| Compound | System | Functional | Remark | Result |
|---|---|---|---|---|
| indium zinc oxide (amorphous, 1 In per 2 Zn) | 13 O atoms (those within 4 Å of the defect) at an O vacancy holding one H (charge -1; as H on metal; the missing O was bonded to 1 In and 3 Zn; nearest metals In at 1.9 Å, Zn at 1.9 Å, Zn at 2.3 Å, Zn at 2.4 Å and Zn at 3.6 Å) | r2SCAN | not checked against measurements; a learned potential made the glass; it may ionize in a larger cell; metals trap two of the electrons, and in HSE06 such forms are almost never as stable as charge +1; without the cell's charged background, about 0.2 eV higher per unit of positive charge | average initial-state O 1s BE shift vs. the same atoms in the defect-free cell -0.02 eV |
| non-crystalline InGaZnO4 formed by cooling at 270 kelvin per picosecond | 11 non-hydroxyl O atoms (those within 4 Å of the defect) at interstitial H (charge +1; as a hydroxyl; nearest metals In at 2.4 Å, In at 2.6 Å, Zn at 2.8 Å, Zn at 2.8 Å and Ga at 2.8 Å) | r2SCAN | not checked against measurements; a learned potential made the glass; without the cell's charged background, about 0.2 eV higher per unit of positive charge | average initial-state O 1s BE shift vs. the same atoms in the defect-free cell 0.20 eV |
| indium zinc oxide (amorphous, 1 In per 5 Zn) | 14 O atoms (those within 4 Å of the defect) at an O vacancy holding two H (charge 0; as two H on metals; the missing O was bonded to 3 In; nearest metals In at 2.0 Å, In at 2.3 Å, In at 2.8 Å, Zn at 3.5 Å and Zn at 3.6 Å) | r2SCAN | not checked against measurements; a learned potential made the glass | average initial-state O 1s BE shift vs. the same atoms in the defect-free cell 0.02 eV |
| La-doped HfO2/SiO2 on Si(001) | model's 2 O atoms bonded to one Hf and one Si in the amorphous SiO2 on the channel's lower face in a stack | PBEsol on HSE06 geometries | atoms' shifts narrowly missed their lab check; one small model of the interface; includes this model's interface dipole | mean O 1s core-electron binding energy (CEBE) shift in the initial-state picture, relative to the mean CEBE inside the amorphous SiO2 atop the channel -0.81 eV; lowest initial-state O 1s chemical shift referenced to the average binding energy in the interior of the amorphous SiO2 on the upper channel surface -1.08 eV; maximum initial-state O 1s core-level shift relative to the mean line inside the amorphous SiO2 on the upper face of the channel -0.55 eV |
| amorphous InGaZnO_x (In/Ga/Zn molar ratio 4/2/3) | 11 O atoms (those within 4 Å of the defect) at interstitial H (charge -1; as H on metal; nearest metals Zn at 1.7 Å, In at 2.0 Å, Zn at 2.4 Å, Ga at 3.2 Å and In at 3.2 Å) | r2SCAN | not checked against measurements; a learned potential made the glass; usually not the lowest form at this charge; without the cell's charged background, about 0.2 eV higher per unit of positive charge | average initial-state O 1s BE shift vs. the same atoms in the defect-free cell -0.22 eV |
| amorphous InGaZnO_x (In/Ga/Zn molar ratio 2/1/1) | 14 non-hydroxyl O atoms (those within 4 Å of the defect) at interstitial H (charge +1; as a hydroxyl; nearest metals Zn at 2.3 Å, Zn at 2.3 Å, In at 2.6 Å, Ga at 2.8 Å and In at 3.0 Å) | r2SCAN | not checked against measurements; a learned potential made the glass; without the cell's charged background, about 0.2 eV higher per unit of positive charge | average initial-state O 1s BE shift vs. the same atoms in the defect-free cell 0.08 eV |
| indium gallium oxide (amorphous, 1 In per 1 Ga) | 12 O atoms (those within 4 Å of the defect) at an O vacancy holding one H (charge +1; as H on metal; the missing O was bonded to 3 In; nearest metals In at 2.0 Å, In at 2.1 Å, In at 2.5 Å, Ga at 3.2 Å and In at 3.5 Å) | r2SCAN | not checked against measurements; a learned potential made the glass; without the cell's charged background, about 0.2 eV higher per unit of positive charge | average initial-state O 1s BE shift vs. the same atoms in the defect-free cell 0.21 eV |
| amorphous In-Ga-Zn oxide (In:Ga:Zn = 2:2:1) | 14 non-hydroxyl O atoms (those within 4 Å of the defect) at interstitial H (charge -1; as a hydroxyl; nearest metals Ga at 2.4 Å, In at 2.4 Å, Zn at 2.5 Å, Zn at 2.7 Å and In at 3.1 Å) | r2SCAN | not checked against measurements; a learned potential made the glass; metals trap two of the electrons, and in HSE06 such forms are almost never as stable as charge +1; includes a lasting rearrangement of the glass; without the cell's charged background, about 0.2 eV higher per unit of positive charge | average initial-state O 1s BE shift vs. the same atoms in the defect-free cell -0.15 eV |
| amorphous InGaZnO_x (In/Ga/Zn molar ratio 1/2/1) | 99 O atoms, quenched structure 3, no defects | r2SCAN | not checked against measurements; a learned potential made the glass | mean initial-state O 1s BE of the 6 atoms with a first shell of 1 In, 1 Ga and 2 Zn minus that of all O atoms -0.09 eV |
| gallium zinc oxide (amorphous, 1 Ga per 2 Zn) | 15 O atoms (those within 4 Å of the defect) at an O vacancy holding two H (charge 0; as two H on metals; the missing O was bonded to 1 Ga and 3 Zn; nearest metals Zn at 1.6 Å, Ga at 1.9 Å, Zn at 1.9 Å, Zn at 3.0 Å and Zn at 3.2 Å) | r2SCAN | not checked against measurements; a learned potential made the glass | average initial-state O 1s BE shift vs. the same atoms in the defect-free cell -0.09 eV |
| amorphous HfO2 capacitor with TaN(001) electrodes and 4.8 excess O atoms per nm² | model's 2 O atoms bonded to one Hf and one Ta in the amorphous HfO2 in a stack | PBEsol on r²SCAN geometries | atoms' shifts narrowly missed their lab check; one small model of the interface; the stack has a lower, rebuilt form; the shift's zero is unsure by a few tenths of an eV | average initial-state contribution to the O 1s binding-energy shift, measured from the mean line 3 to 5.5 Å into the amorphous HfO2 from the metal -0.34 eV; minimum initial-state O 1s binding energy minus the mean value in the amorphous HfO2 layer 3–5.5 Å from the metal -0.47 eV; maximum initial-state O 1s core-level shift relative to the mean line in amorphous HfO2 3 to 5.5 Å from the metal -0.21 eV |
| amorphous In-Ga-Zn oxide (In:Ga:Zn = 1:3:6) | 11 O atoms (those within 4 Å of the defect) at an O vacancy holding one H (charge +1; as H on metal; the missing O was bonded to 2 Ga and 2 Zn; nearest metals Ga at 1.9 Å, Zn at 2.1 Å, Zn at 2.5 Å, Ga at 3.0 Å and Zn at 3.1 Å) | r2SCAN | not checked against measurements; a learned potential made the glass; without the cell's charged background, about 0.2 eV higher per unit of positive charge | average initial-state O 1s BE shift vs. the same atoms in the defect-free cell -0.03 eV |